Calculated properties

PBEsol gives InYAuAg (space group F-43m) an E_form of -0.59 eV atom⁻¹.